DFT results

When Zr at the (11-22)[1-100] symmetric tilt grain boundary of hcp Ru (most stable site, one solute atom per 0.95 nm²) is calculated with DFT-r2SCAN, the shortest Zr-Ru distance from the solute is 2.69 Å, the Bader charge of the Zr solute is 1.60 e and the Voronoi volume of the Zr solute is 15.3 Å³.